Compound & Method & Remark & ZPE correction to the energy of the transition state for passing through, relative to the free gas [eV] \\
\hline
single Cl$_{2}$ molecule on free-standing 1L h-BN with a triangular N-centred four-atom vacancy whose 6 edge atoms are replaced by O & r2SCAN+rVV10 & - & 0.040 \\
one Ne atom on free-standing monolayer h-BN with a divacancy & r2SCAN+rVV10 & bonds of the sheet break open & 0.033 \\